Relaxed structures from a DFT study of one Kr atom in amorphous SnO2

They can include metastable forms, forms that only their symmetry keeps from distorting, and reference structures, such as a clean host or a free molecule. Many lattices were held, and may come from another functional. Learned potentials proposed many of the starting structures, and made any amorphous part.

A cell of the film with one added Kr (1 Kr, 70 O and 35 Sn atoms), relaxed in r2SCAN+rVV10:
106
Lattice="10.9982 0.0395 -0.393 0.0413 11.0109 -0.1731 -0.3958 -0.1742 11.2457" pbc="T T T"
Sn 7.743 5.006 -0.231
Sn 5.088 8.91 -0.151
O 4.193 10.777 -0.106
Sn 1.033 2.128 0.149
O 2.019 6.355 0.111
O 8.099 6.829 0.431
Sn 7.641 1.902 0.748
O 9.637 8.786 0.71
O 3.469 4.261 0.763
O 1.892 8.916 0.893
O 7.677 10.958 0.89
O 5.679 2.217 1.048
O 5.035 7.032 1.044
O 1.19 0.374 1.107
Sn 1.004 5.086 1.254
O 7.757 4.003 1.544
Sn 3.088 10.794 1.57
O 10.28 5.512 1.652
O 4.655 9.434 1.819
O 1.046 3.069 1.882
Sn 0.299 9.598 1.948
Sn 9.329 7.241 2.079
O 10.015 0.048 2.564
O 3.658 1.496 2.654
Sn 7.989 10.61 2.813
O 7.747 1.863 2.885
Sn 4.435 7.764 2.85
O 2.082 5.083 2.954
O 7.827 8.558 2.966
O 1.966 10.177 3.111
Sn 5.579 2.082 3.33
O -0.078 8.131 3.305
Sn 2.386 3.061 3.43
Sn 8.418 3.962 3.463
O 8.408 6.022 3.471
O 2.583 7.561 3.489
O 6.047 0.029 3.623
O 10.2 3.022 3.708
O 4.236 3.678 3.822
O 5.645 6.595 3.895
O 6.594 3.696 4.228
Sn 10.532 0.995 4.252
O 1.559 1.544 4.404
O 4.332 9.005 4.512
Sn 1.816 6.11 4.644
Sn 7.434 7.37 4.655
O 8.781 0.013 4.884
Sn 2.292 9.296 4.857
Sn 5.255 4.955 5.085
O 1.778 3.988 5.281
Sn 5.346 10.54 5.313
O 5.167 1.58 5.369
O -0.019 5.856 5.423
O 9.143 8.014 5.472
O 0.744 10.527 5.462
O 8.84 4.086 5.614
O 6.843 9.155 5.603
O 3.478 5.784 5.806
O 1.609 7.776 5.938
Sn -0.173 3.86 5.993
O 6.872 5.918 6.023
O 3.352 10.65 6.1
Sn 1.852 1.081 6.412
Sn 8.669 9.797 6.37
O -0.068 1.9 6.456
O 5.008 4.12 6.937
Sn -0.161 7.354 6.867
O 10.567 9.304 7.01
O 3.186 2.382 7.112
O 6.131 0.205 7.303
Sn 5.31 2.145 7.325
Sn 2.944 4.387 7.303
Sn 7.991 4.835 7.351
O 9.598 6.133 7.45
O 9.144 0.38 7.732
O 0.938 4.323 7.686
O 7.135 2.918 7.78
Kr 5.026 7.274 7.78
O 7.963 8.96 8.238
O 9.519 3.689 8.252
O 1.459 0.723 8.351
O 0.974 6.842 8.602
Sn 8.605 1.991 8.873
O 4.596 9.813 8.943
Sn 6.533 10.203 8.909
Sn -0.079 10.538 8.894
O 4.624 1.667 9.24
Sn -0.162 5.147 9.22
O 7.622 5.707 9.188
O 3.212 4.502 9.288
Sn 3.09 0.121 9.456
O 1.701 9.68 9.465
O 10.306 9.066 9.714
O 10.276 1.175 9.836
O 7.267 0.816 9.901
O 3.349 7.59 10.142
Sn 8.594 7.847 10.114
O 10.169 6.512 10.221
Sn 1.128 7.926 10.338
O 6.569 8.758 10.397
O 2.455 1.71 10.663
O 8.22 2.983 10.65
O 5.394 4.528 10.669
Sn 4.132 2.883 10.826
O 0.281 3.869 10.759
Sn 3.586 5.721 10.925

A cell of the film with one added Kr (1 Kr, 70 O and 35 Sn atoms), relaxed in r2SCAN+rVV10:
106
Lattice="10.9982 0.0395 -0.393 0.0413 11.0109 -0.1731 -0.3958 -0.1742 11.2457" pbc="T T T"
O 4.325 10.718 -0.153
Sn 7.676 4.974 -0.138
Sn 1.135 2.193 0.05
O 2.167 6.534 0.02
Sn 5.476 8.986 0.221
Sn 7.113 1.43 0.429
O 8.203 6.786 0.488
O 3.487 4.496 0.686
O 9.612 8.809 0.718
O 5.444 2.322 0.883
O 1.812 8.971 0.89
O 6.955 10.484 0.928
O 1.216 0.446 1.032
Kr 9.833 2.344 1.119
O 5.204 7.084 1.226
Sn 1.395 5.143 1.254
Sn 3.068 10.782 1.493
O 7.703 4.194 1.692
O 10.643 5.626 1.673
O 1.435 3.119 1.792
O 4.515 9.438 1.977
Sn 0.25 9.649 1.961
Sn 9.453 7.215 2.083
O 9.903 10.998 2.421
O 7.486 1.602 2.501
O 3.695 1.416 2.725
Sn 7.855 10.51 2.801
Sn 4.427 7.719 2.975
O 10.901 8.288 2.981
O 7.785 8.496 2.963
O 2.286 5.075 3.068
O 1.909 10.262 3.079
Sn 5.582 1.996 3.397
O 2.513 7.573 3.444
Sn 2.484 3.025 3.489
Sn 8.404 4.104 3.533
O 8.562 6.095 3.568
O 6.04 10.963 3.578
O 10.078 3.008 3.795
O 4.338 3.645 3.852
O 5.699 6.506 3.932
Sn 10.436 0.975 4.294
O 6.691 3.535 4.346
O 1.456 1.598 4.398
Sn 1.875 6.121 4.703
Sn 7.443 7.373 4.703
O 4.28 8.872 4.652
Sn 2.204 9.308 4.79
O 8.672 0.054 4.877
Sn 5.312 4.912 5.152
O 5.071 1.545 5.4
O 1.825 3.972 5.354
O 0.669 10.548 5.438
Sn 5.271 10.473 5.382
O 0.039 5.848 5.461
O 9.171 8.041 5.457
O 6.814 9.113 5.612
O 8.867 4.207 5.696
O 3.538 5.812 5.877
O 1.609 7.805 5.94
Sn -0.164 3.867 6.031
O 3.264 10.676 5.964
O 6.832 5.963 6.143
Sn 8.662 9.819 6.347
Sn 1.821 1.103 6.397
O -0.102 1.908 6.492
Sn -0.155 7.381 6.878
O 5.011 4.093 6.981
O 10.576 9.334 7.003
O 6.277 0.216 7.216
O 3.171 2.358 7.171
Sn 5.334 2.116 7.319
Sn 2.939 4.367 7.295
Sn 7.998 4.877 7.445
O 9.615 6.169 7.501
O 9.13 0.4 7.719
O 7.18 2.89 7.676
O 0.927 4.298 7.736
O 7.972 8.858 8.071
O 1.504 0.65 8.321
O 4.518 9.86 8.439
O 9.452 3.741 8.451
O 1.001 6.885 8.599
Sn 6.456 9.974 8.688
Sn 8.53 1.966 8.889
Sn -0.086 10.586 8.867
O 4.751 1.688 9.244
Sn -0.131 5.182 9.247
O 3.233 4.573 9.268
O 7.669 5.759 9.288
Sn 3.141 0.033 9.439
O 1.668 9.684 9.523
O 10.333 1.292 9.722
O 10.198 9.163 9.702
O 7.368 0.437 9.903
Sn 8.572 7.797 10.098
O 10.256 6.623 10.219
O 3.853 7.797 10.184
O 6.614 8.566 10.174
Sn 0.956 7.987 10.352
O 7.527 2.849 10.494
O 2.528 1.721 10.551
Sn 4.051 3.079 10.632
O 5.368 4.698 10.626
O 0.395 3.966 10.783
Sn 3.752 5.965 10.878

A cell of the film with one added Kr (1 Kr, 70 O and 35 Sn atoms), relaxed in r2SCAN+rVV10:
106
Lattice="10.9982 0.0395 -0.393 0.0413 11.0109 -0.1731 -0.3958 -0.1742 11.2457" pbc="T T T"
Sn 5.301 9.134 -0.227
O 9.513 2.329 -0.101
O 4.275 10.931 0.005
O 2.223 6.493 0.092
Sn 0.689 2.156 0.236
O 3.463 4.32 0.65
O 8.325 6.693 0.6
Sn 6.938 5.364 0.728
O 9.739 8.668 0.693
Sn 7.79 1.792 0.841
O 1.797 8.968 0.902
O 7.489 10.867 0.974
O 1.036 0.393 1.122
O 5.797 2.339 1.122
O 5.286 6.508 1.196
Sn 1.432 5.076 1.267
O 8.011 3.91 1.508
Sn 3.004 10.749 1.508
O 4.564 9.15 1.648
O 1.09 3.128 1.936
Sn 0.216 9.723 1.946
Sn 9.543 7.264 2.198
O 9.879 0.135 2.54
O 3.646 1.468 2.576
O 0.109 5.874 2.563
Sn 4.387 7.584 2.818
O 2.593 5.004 2.941
Sn 7.914 10.514 2.876
O 7.702 1.808 2.986
O 7.861 8.465 2.963
O 10.841 8.511 3.109
O 1.953 10.221 3.083
Sn 5.566 2.001 3.35
O 8.434 5.937 3.389
O 2.481 7.516 3.351
O 5.962 10.925 3.361
Sn 2.406 2.975 3.463
Sn 8.39 3.863 3.591
O 10.145 2.956 3.77
O 6.471 3.856 3.939
O 5.639 6.535 3.923
O 4.2 3.361 4.183
Sn 10.491 0.924 4.29
O 1.494 1.488 4.373
Sn 1.607 6.012 4.413
O 4.288 8.921 4.386
Sn 7.433 7.289 4.647
Sn 2.24 9.2 4.75
O 8.751 -0.046 4.915
Sn 5.206 4.915 5.12
O 1.606 3.963 5.164
Sn 5.322 10.461 5.276
O 5.514 1.511 5.404
O 0.75 10.472 5.432
O -0.125 5.794 5.452
O 9.119 7.927 5.495
O 6.84 9.134 5.484
Sn 10.745 3.836 5.647
O 8.742 4.009 5.74
O 3.371 5.677 5.684
O 1.565 7.665 5.817
O 3.375 10.613 5.922
O 6.843 5.893 6.055
Sn 1.89 1.023 6.332
Sn 8.637 9.721 6.37
O -0.073 1.819 6.496
O 3.224 2.373 6.94
Sn -0.143 7.304 6.863
O 10.575 9.284 6.944
O 5.032 4.125 6.987
Sn 2.902 4.359 7.197
O 6.031 0.146 7.357
Sn 5.359 2.137 7.355
Kr 4.688 7.659 7.363
Sn 7.919 4.932 7.543
O 9.638 6.105 7.511
O 0.898 4.249 7.678
O 8.956 0.261 7.881
O 7.141 2.937 7.973
O 7.878 8.857 8.085
O 1.639 0.478 8.207
O 9.409 3.795 8.525
O 1.009 6.86 8.62
Sn -0.015 10.492 8.813
Sn 6.72 10.255 8.884
Sn 8.696 1.977 9.016
O 3.138 4.58 9.146
O 4.491 1.706 9.239
O 7.514 6.035 9.218
O 4.755 9.918 9.153
Sn -0.092 5.128 9.256
Sn 3.083 0.132 9.543
O 10.193 9.096 9.644
O 1.726 9.631 9.583
O -0.337 1.312 9.723
O 7.172 0.963 9.985
Sn 8.546 7.633 10.062
O 3.813 7.582 10.167
O 10.301 6.54 10.27
Sn 0.923 7.927 10.405
O 6.793 8.784 10.399
O 5.384 4.393 10.579
Sn 3.671 5.713 10.701
O 2.301 1.673 10.764
O 0.379 3.954 10.836
Sn 4.055 2.727 10.947

A cell of the film with one added Kr (1 Kr, 70 O and 35 Sn atoms), relaxed in r2SCAN+rVV10:
106
Lattice="10.9982 0.0395 -0.393 0.0413 11.0109 -0.1731 -0.3958 -0.1742 11.2457" pbc="T T T"
Sn 5.202 9.069 -0.325
O 5.742 4.615 -0.231
O 9.616 2.086 -0.112
O 2.099 6.426 -0.054
O 4.268 10.893 -0.067
Sn 0.714 2.124 0.199
O 9.585 8.659 0.534
O 3.302 4.244 0.707
Sn 7.833 1.848 0.819
O 7.771 6.756 0.779
O 1.721 8.889 0.87
O 1.031 0.337 1.047
O 7.542 10.957 0.988
O 5.785 2.28 1.116
Sn 1.262 5.083 1.224
O 4.925 6.447 1.431
Sn 6.65 5.297 1.49
Sn 2.965 10.742 1.455
O 8.091 3.824 1.589
O 4.476 9.168 1.582
O 10.698 5.801 1.778
O 1.029 3.108 1.903
Sn 0.127 9.679 1.871
Sn 9.33 7.247 2.015
O 9.882 0.151 2.532
O 3.586 1.474 2.534
Sn 4.263 7.704 2.862
Sn 7.896 10.578 2.888
O 2.357 5.061 2.959
O 10.668 8.44 2.958
O 7.775 8.555 2.976
O 1.886 10.188 3.026
O 7.618 1.843 3.133
Sn 5.5 1.991 3.245
O 5.901 10.923 3.317
Sn 2.354 3.029 3.419
O 6.355 4.183 3.448
O 8.296 5.955 3.355
O 2.383 7.552 3.434
Sn 8.387 3.814 3.607
O 10.189 2.978 3.795
O 5.563 6.686 3.951
O 4.188 3.424 4.098
Sn 10.506 0.962 4.268
O 1.522 1.507 4.342
O 4.232 8.995 4.421
Sn 1.739 6.034 4.607
Sn 7.388 7.38 4.621
Sn 2.208 9.29 4.765
O 8.755 -0.008 4.902
Sn 5.198 4.975 5.028
O 1.681 3.97 5.242
Sn 5.313 10.547 5.249
O 5.557 1.614 5.338
O -0.101 5.818 5.388
O 0.741 10.533 5.438
O 9.055 7.967 5.526
O 6.784 9.189 5.54
O 8.687 4.022 5.63
Sn 10.745 3.886 5.709
O 3.45 5.79 5.799
O 6.813 5.907 5.949
O 1.565 7.752 5.869
O 3.382 10.726 5.882
Sn 1.911 1.131 6.307
Sn 8.607 9.799 6.365
O -0.033 1.874 6.487
Sn -0.174 7.355 6.813
O 5.089 4.164 6.9
O 10.541 9.31 6.919
O 3.289 2.404 6.981
O 6.044 0.238 7.317
Sn 5.399 2.193 7.33
Sn 3.009 4.385 7.28
O 9.704 6.017 7.346
Sn 7.919 4.994 7.411
O 9.062 0.375 7.745
O 1.027 4.319 7.68
O 7.176 3.013 7.92
O 1.673 0.469 8.138
O 9.585 3.705 8.114
O 7.866 9.101 8.139
O 0.986 6.9 8.559
O 7.423 6.464 8.737
Sn 0.012 10.547 8.744
Sn 8.774 2.005 8.916
Sn 6.576 10.391 8.908
O 4.647 9.829 8.984
O 3.359 4.436 9.241
Sn -0.074 5.144 9.193
O 4.557 1.685 9.25
Sn 3.085 0.147 9.492
O -0.247 1.38 9.63
O 10.18 9.203 9.594
O 1.721 9.645 9.561
O 7.186 1.078 9.924
Sn 8.469 7.837 9.853
O 10.167 6.617 10.082
O 3.9 7.423 10.058
Sn 0.845 7.946 10.335
Kr 8.211 4.452 10.426
O 6.717 8.939 10.399
O 2.318 1.661 10.731
O 0.283 3.935 10.767
Sn 3.632 5.663 10.846
Sn 4.042 2.772 10.926
